Simulation summary

r2SCAN+rVV10 run on RbKBeI4 (P21/m) finished: d_NN(Be–I) = 2.41 angstrom, d_NN(K–I) = 3.47 angstrom, d_NN(Rb–I) = 3.67 angstrom
r2SCAN+rVV10 run on monoclinic C7H2NBr3 (P21/m, No. 11) finished: d_NN(C–H) = 1.08 angstrom, d_NN(C–N) = 1.16 angstrom, minimum C–C interatomic distance = 1.38 angstrom, d_NN(C–Br) = 1.88 angstrom
r²SCAN run on tetragonal AuNi6W (P4/mmm, No. 123) finished: minimum Ni–Ni interatomic distance = 2.50 angstrom, d_NN(W–Ni) = 2.50 angstrom, d_NN(Ni–Au) = 2.56 angstrom
r²SCAN run on tetragonal Ti3Dy2Si4 (P41212, No. 92) finished: minimum Si–Si interatomic distance = 2.49 angstrom, d_NN(Ti–Si) = 2.56 angstrom, d_NN(Dy–Si) = 2.83 angstrom
r²SCAN run on orthorhombic RuMgB2 (Pnma, No. 62) finished: minimum B–B interatomic distance = 1.74 angstrom, d_NN(Ru–B) = 2.12 angstrom, d_NN(Mg–B) = 2.45 angstrom
r2SCAN+rVV10 run on monoclinic C14H16CdN2O6S (C2/c, No. 15) finished: d_NN(H–O) = 0.98 angstrom, d_NN(H–C) = 1.08 angstrom, d_NN(N–C) = 1.33 angstrom, minimum C–C interatomic distance = 1.36 angstrom, d_NN(O–S) = 1.48 angstrom, d_NN(Cd–O) = 2.30 angstrom
r²SCAN run on rhombohedral Bi6AsO12 (R-3, No. 148) finished: d_NN(As–O) = 1.87 angstrom, d_NN(Bi–O) = 2.18 angstrom
r2SCAN+rVV10 run on orthorhombic MgLa3O (Pmmm, No. 47) finished: d_NN(La–O) = 2.51 angstrom, d_NN(La–Mg) = 3.61 angstrom
r²SCAN run on Cu2HfTe2S (C2/m) finished: d_NN(Cu–S) = 2.30 angstrom, d_NN(Hf–S) = 2.51 angstrom, d_NN(Cu–Te) = 2.56 angstrom
r²SCAN run on hexagonal AuAg5 (P-62m, No. 189) finished: minimum Ag–Ag interatomic distance = 2.89 angstrom, d_NN(Ag–Au) = 2.90 angstrom
r2SCAN+U run on monoclinic UTl2I4Br2 (C2/m, No. 12) finished: d_NN(U–Br) = 2.74 angstrom, d_NN(U–I) = 3.04 angstrom, d_NN(Tl–Br) = 3.50 angstrom
r2SCAN+rVV10 run on orthorhombic NpIBr3 (Pmma, No. 51) finished: d_NN(Np–Br) = 2.65 angstrom, d_NN(Np–I) = 2.89 angstrom
r²SCAN run on monoclinic Ga2Pt8Ta (C2/m, No. 12) finished: d_NN(Pt–Ga) = 2.53 angstrom, d_NN(Ta–Pt) = 2.70 angstrom
r²SCAN run on orthorhombic Ir2Hf3Sc (Pmc21, No. 26) finished: d_NN(Hf–Ir) = 2.63 angstrom, d_NN(Sc–Ir) = 2.66 angstrom
r2SCAN+U run on tetragonal Ni2Tl2O5 (P4/mmm, No. 123) finished: d_NN(Ni–O) = 1.93 angstrom, d_NN(Tl–O) = 2.38 angstrom
r²SCAN run on trigonal RhRaNaF6 (P312, No. 149) finished: d_NN(Rh–F) = 1.99 angstrom, d_NN(Na–F) = 2.27 angstrom, d_NN(Ra–F) = 2.68 angstrom